Calculations on the 4-formula-unit perovskite SrTiO₃ cell containing 1 Y in place of Ti and 1 H on interstitial sites (most stable configuration found, fully relaxed cell, P1 symmetry) with r2SCAN+rVV10 (remark: not checked against measurements) yield a calculated electronic band gap of 2.40 eV.

Calculations on an O vacancy holding one H (charge 0; as H on metal; the missing O was bonded to 2 In and 2 Zn; nearest metals Zn at 2.0 Å, In at 2.1 Å, In at 2.4 Å, Zn at 3.0 Å and Zn at 3.1 Å) in amorphous indium-zinc oxide (1:3 In:Zn) with DFT (r2SCAN) (remark: not checked against measurements; a learned potential made the glass; this form is never the stable one in HSE06) yield a root-mean-square width of the entire electron spin resonance spectrum arising from indium, gallium and hydrogen hyperfine interactions of 450.2 mT, an rms width of the whole ESR spectrum from In, Ga and H hyperfine coupling with the dominant nucleus omitted of 3.9 mT and a normalized participation ratio of the spin density (~150-atom cell) of 0.047.

Calculations on the N(O)-Fᵢ associate in alpha-quartz SiO₂ (charge +1, spin 1/2, about C1 symmetry, nucleus: Si with 3 O at 1.58 Å and 1 N at 1.84 Å, 1.84 Å from the atom with the most spin) with r2SCAN on HSE06 geometries (remark: the isotropic part lacks core polarization) yield a ²⁹Si Fermi contact term of 27.1 MHz and an A_dip(²⁹Si) (A∥ = A_iso + 2A_dip) of 0.41 MHz.

With r2SCAN-D4//ωB97X-D3(BJ), we obtain for gaseous IrF3(NH2)⁺ (triplet, cation of: amidotrifluoroiridium) (remark: a ground state's spin is unsure) an electronic energy difference (singlet minus triplet) of 0.37 eV.

Calculations on a Zn atom (bonded to 5 O; 3.96 Å from the defect) at interstitial H (charge +1; as a hydroxyl; nearest metals Zn at 2.5 Å, Zn at 2.5 Å, Zn at 2.5 Å, Zn at 2.6 Å and Zn at 2.7 Å) in amorphous indium-zinc oxide (1:5 In:Zn) with DFT (r2SCAN) (remark: not checked against measurements; a learned potential made the glass; without the cell's charged background, about 0.2 eV higher per unit of positive charge; with the core hole its sign may differ) yield an initial-state contribution to the Zn 1s binding energy shift from the average over Zn atoms in the defect-free film of 0.33 eV and a change in the atom's initial-state Zn 1s binding energy on introducing the defect of 0.17 eV.

Calculations on gaseous Zr(OEt)3 (name: triethoxozirconium) with r2SCAN-D4//ωB97X-D3(BJ) (remark: not checked against measurements) yield a VIE of 5.97 eV, an adiabatic ionization energy of 5.72 eV, an EA (vertical) of 0.11 eV, an adiabatic electron affinity of 0.18 eV and an anion vertical detachment energy of 0.19 eV.

Calculations on the O-site F dopant in low-density a-InGaZnO₄ (5.24 g/cc) (O site originally coordinated by two Ga at 1.82 and 1.89 Å and one Zn at 2.03 Å) with DFT (r2SCAN) (remark: a learned potential made the glass; not checked against measurements; one site in one model; includes a lasting rearrangement of the glass) yield a (−/+) level's depth below the conduction band minimum of -0.71 eV.

With rev-vdW-DF2, we obtain for Ru(CH3NC(CH3)NCH2)(Me-amd)(CO)2 adsorbed on Ru(10-15) (Me-amd: N,N'-dimethylacetamidinate) (remark: some starts fell apart, so it may be short-lived) a longest intra-adsorbate Ru-N bond length of 2.22 angstrom, a longest intra-adsorbate Ru-C bond length of 2.04 angstrom and a longest intra-adsorbate C-O bond length of 1.26 angstrom.

With transition-state theory on HSE06-D3(BJ)//r2SCAN+rVV10, we obtain for the reaction C6H6N* + H2O → aniline + OH* at a full inhibitor layer of aniline (bound by aniline + OH* → C6H6N* + H2O; 3.6 per nm²) on OH-covered wurtzite CoO(0001) (5.7 bridging OH/nm²) as a model for the native oxide on Co (at a gas pressure of 10 Pa, in a 1.40 nm² simulation cell) (remark: r2SCAN+rVV10 missed its lab check on layers' densities and losses) an Arrhenius activation energy for desorption of the gaseous product at 250 °C of 0.89 eV, a log10 of the first-order rate constant for desorption of the gaseous product in s⁻¹ at 250 °C of 10.1 and a log10 of the reaction probability at 250 °C of -2.3.

With harmonic transition-state theory on RPBE//rev-vdW-DF2, we obtain for the reaction Rh(acac)(CO)2* → Rh(CH3C(O)CHC(CH2)O)(CO)2* + H* on Si-terminated MnP-type RhSi(011) (axes b < a < c) (acac: acetylacetonate) a log₁₀ of the forward rate constant kf (s⁻¹) at 200 °C of 10.7, a log₁₀ of the forward rate constant kf (s⁻¹) at 300 °C of 11.0, a log₁₀ of the forward rate constant kf (s⁻¹) at 400 °C of 11.3, a log₁₀(k_−1/s⁻¹), reverse step, per site with θ = 1 for each reacting adsorbate, T = 300 °C of 9.6 and a log10 of the reactive sticking coefficient at 300 °C of -0.2.

Calculations on the Zn-decorated Σ9 (114)[11̄0] symmetric tilt grain boundary in bcc Mo (substitutional solute on the Mo site, 4.75 atoms nm⁻²) with DFT (r2SCAN) yield a minimum Zn-Mo distance of 2.56 angstrom, a Bader charge on the zinc solute of -0.44 e and a change in grain boundary normal expansion with respect to the clean boundary of -0.21 angstrom.

With DFT (PBEsol), we obtain for O on an interstitial site at the 1/2⟨111⟩ dislocation of screw character in W (#229) (dislocation with b = 1/2⟨111⟩ lying along ⟨111⟩, defect–image distance 8.2 Å along the line) an O nearest-neighbour distance at the dislocation core of 2.11 angstrom, a Löwdin charge on O at the dislocation core of -0.56 e, a lowest-energy site to core center distance of 1.5 angstrom and a ΔV/V (Voronoi) of its most favorable site in the clean core of 2.8 %.

Calculations on an O atom (bonded to 3 In and 1 Zn; 3.47 Å from the defect) at an O vacancy (charge 0; the missing O was bonded to 3 In; nearest metals In at 1.8 Å, In at 1.8 Å, In at 3.0 Å, In at 3.2 Å and In at 3.5 Å) in a-InGaZnO (In:Ga:Zn = 10:1:1) with LAK on r2SCAN geometries (remark: such values missed their lab check; a learned potential made the glass) yield an electric quadrupole coupling constant C_Q of the O-17 nucleus of 2.80 MHz.

With r2SCAN+rVV10, we obtain for MoO2Cl2 adsorbed on a full inhibitor layer of iodoethane (bound by EtI + H* → C2H5* + HI; 4.5 per nm²) on a-Al₂O₃ with a surface OH coverage of 7.2 per nm² (1.11 nm² of surface per supercell) (remark: not checked against measurements; one patch of a glass that a learned potential made; the slab has a lower form) a molecular E_ads, negative for exothermic adsorption of -1.00 eV.

With r2SCAN on r2SCAN+rVV10 geometries, we obtain for a C atom (in C3H7O; bonded to H, O and 2 C) of reacted acetone (turned into C3H7O (with H from the slab, on Si)) on H–Si(100)(2×1) with one Si–H bond per dimer atom (at a coverage of 0.85/nm²) (remark: other products may be lower) a ground-state Bader charge of C of 0.51 e, a Bader charge of C with the core hole (hole charge included) of -0.59 e and an adsorbate Bader electron gain in the core-hole state (overstates charge transfer) of 0.17.

Calculations on Ge (Fd-3m) with Sb on 1.56% of the Ge sites (6.8×10²⁰ cm⁻³) (periodic array of neutral dopants, at the undoped r2SCAN lattice, no spin-orbit coupling, conduction band edge taken at L) with DFT (r2SCAN) (remark: the same calculation in HSE06 missed its lab check; the sampled k-points may miss some valleys) yield an increase in the absorption threshold energy on adding the same number of electrons to the undoped host in jellium of 0.498 eV, an optical mass of the pristine host at the same free-electron density with compensating jellium of 0.167 m_0 and an unscreened ωp of the jellium-compensated pristine host at equal electron concentration of 2.38 eV.

Calculations on a neutral C atom interacting with a neutral Sb atom in vacuum (lowest-energy electronic solution found) with scalar-relativistic r2SCAN yield a HOMO eigenvalue at an interatomic distance of 1.1 Å of -3.80 eV, a HOMO eigenvalue at an interatomic distance of 1.2 Å of -4.87 eV, a HOMO eigenvalue at an interatomic distance of 1.3 Å of -5.74 eV, a HOMO eigenvalue at an interatomic distance of 1.4 Å of -6.36 eV, a HOMO eigenvalue at an interatomic distance of 1.5 Å of -6.80 eV and a HOMO eigenvalue at an interatomic distance of 1.6 Å of -6.92 eV.

With r2SCAN+rVV10, we obtain for monoclinic (P21/c) Hf0.5Zr0.5O2 with Al on 6.25% of the cation sites, Ga on 6.25% of the cation sites and compensating vacancies on 3.12% of the O sites (stress-free, one quasi-random Hf14Zr14Al2Ga2O62 cell) (remark: not checked against measurements; the polar phase is strongly distorted) an E − E_Pca2_1 of -39.1 meV per formula unit.

With r2SCAN on HSE06 geometries, we obtain for Hᵢ in GaP (charge 0, spin 1/2, about C3v symmetry, nucleus: Ga with 4 P at 2.37 to 2.63 Å, with the most spin) (remark: this charge is never the stable one) a site spin magnetisation (Voronoi-cell integration) of 0.261 electrons.

Calculations on the initial uptake of MoCl5 after the inhibitor aniline (100 Pa; a full layer wherever it stays) on bare Mo(110) compared with AlN(0001) terminated on its top Al atoms by NH₂ (three sites in four) and NH₃ (one site in four) (10 Pa precursor partial pressure) with transition-state theory on r2SCAN+rVV10 (no better than guessing on published processes) (remark: this method missed its lab check on sticking probabilities; first steps on ideal surfaces, not a film's selectivity; this approach missed its lab check on selectivity; uptake on AlN may be too low) yield an orders of magnitude by which uptake on Mo(110) is faster than on AlN at 250 °C of 3.2.

With r2SCAN+rVV10//rev-vdW-DF2, we obtain for the elementary step C₂H₄* → 2CH₂* on the Ir(111) surface (remark: not checked against measurements) a reaction energy with each species adsorbed separately of 0.27 eV.

Calculations on the reaction Ti(N(CH3)2)3Cp(g) + 2 SiH4(g) → TiSi2(s) + 3 CH3NCH2(g) + 5/2 C2H4(g) + 3 H2(g) with RPBE//rev-vdW-DF2 (remark: this method missed its lab check, putting depositions too far uphill) yield a reaction energy (electronic) of 2.63 eV, a free energy change of the reaction at 200 °C, 1 bar of each gas of -1.52 eV, a free energy change of the reaction at 300 °C, 1 bar of each gas of -2.32 eV and a free energy change of the reaction at 400 °C, 1 bar of each gas of -3.12 eV.

With r2SCAN+rVV10, we obtain for a parallel bilayer of H-MoTe2 with its upper layer shifted 5/12 of the cell's long diagonal from AbA AbA stacking (at -2% biaxial strain, sites lettered from the bottom, anions in capitals, AbA BcB is at 1/3) (remark: not checked against measurements) a total energy relative to the AbA BcB configuration of 9.35 meV per unit cell, a spacing of the atomic planes bounding the van der Waals gap of 3.686 angstrom and an electrostatic potential offset between vacuum plateaus (top minus bottom) of -27.1 mV.

Calculations on the etch step (*Ge)2(*GeH)GeF + HF(g) + H2O(g) → (*Ge)2GeF2 + *GeH2 + H2O(g) (HF breaking the Ge-Ge dimer bond, with H2O as the proton's relay) on Ge(100)-2×1 with the dangling bond of every dimer atom saturated by one H (simulation box with 1.28 nm² in-plane area) with HSE06-D3(BJ)//r2SCAN+rVV10 (remark: r2SCAN+rVV10 missed its lab check on barriers) yield a ΔE‡ relative to the adsorbed reactants of 1.35 eV, an E(TS) − E(separated reactants) of 0.48 eV and a backward barrier from the surface-bound products of 1.29 eV.

Calculations on gaseous CuO2 (name: copper dioxide) with B2GP-PLYP-D3(BJ)//ωB97X-D3(BJ) (remark: not checked against measurements; a ground state's spin is unsure) yield an adiabatic ionization energy (rearranged cation) of 9.72 eV.

Calculations on CHC adsorbate on CoSi₂(111), Si-terminated with optB88-vdW//rev-vdW-DF2 (remark: the same calculation in rev-vdW-DF2 missed its lab check) yield a formation energy relative to CH₄(g) and H₂(g) of 3.26 eV.

Calculations on charge-compensated Gd-doped tetragonal ZrO₂ (P42/nmc) with Gd on 6.25% of cation sites and vacancies on 1.56% of O sites (in-plane cell vectors of the polar phase's (111) plane scaled by +2% biaxial strain, own orientation of lowest energy, one special quasi-random Zr₃₀Gd₂O₆₃ cell) with DFT-LDA (remark: the same calculation in r2SCAN+rVV10 missed its lab check; the tetragonal cell is distorted, and is tetragonal only on average; functionals disagree widely) yield an εr^S (static, mean) of 39.4, an out-of-plane static dielectric constant (constant strain, fourfold axis ~55° from the surface normal) of 27.2, a smallest principal component of the clamped static dielectric tensor of 22.1, a second-largest principal static permittivity at constant strain of 33.3 and a largest principal static relative permittivity ε^S of 62.6.

Calculations on Nb(Ti) in cubic SrTiO₃ (#221) with DFT (r2SCAN) yield a Bader charge of the Nb atom in charge state +1 of 2.86 e.

With PBEsol on HSE06 geometries, we obtain for Cu on Zn's site in wurtzite ZnO (P63mc) (charge +1, spin 1, about C1 symmetry, nucleus: Cu with 4 O at 1.88 to 1.91 Å, part of the defect and with the most spin) (remark: transition-metal guests' couplings missed their lab check; much of the isotropic part may be the PAW potential's error; the orbital term is left out, and may be large) a Fermi contact contribution to the ⁶³Cu hyperfine coupling of -130 MHz.

Calculations on the conversion of H₂* + Cl* to HCl* + H* over PtSi(011) with Si termination (b the shortest axis, c the longest) with RPBE//rev-vdW-DF2 (remark: not checked against measurements) yield a reaction energy with each species adsorbed separately of 0.74 eV.

Calculations on tricarbonyl(trimethylenemethane)ruthenium adsorbed on a full inhibitor layer of acetic acid (bound by AcOH + OH* → C2H3O2* + H2O; 5.6 per nm²) on Cu₂O(100) with a bridging OH density of 5.6 nm⁻², as a model of the native oxide on Cu (at a gas pressure of 10 Pa, in a 1.43 nm² simulation cell) with transition-state theory on HSE06-D3(BJ)//r2SCAN+rVV10 (remark: not checked against measurements; with estimated vibrations) yield a log10(equilibrium coverage) of the molecularly adsorbed species at 250 °C, as a fraction of sites and with reactions neglected of -10.2.

With harmonic transition-state theory on RPBE//rev-vdW-DF2, we obtain for the reaction AlClI2* → AlClI* + I* on Al-terminated θ-CuAl2(001) a log₁₀ of the forward rate constant kf (s⁻¹) at 200 °C of 10.7, a log₁₀ of the forward rate constant kf (s⁻¹) at 300 °C of 11.0, a log₁₀ of the forward rate constant kf (s⁻¹) at 400 °C of 11.3, a log₁₀(k_−1/s⁻¹), reverse step, per site with θ = 1 for each reacting adsorbate, T = 300 °C of 11.3 and a log10 of the reactive sticking coefficient at 300 °C of 0.0.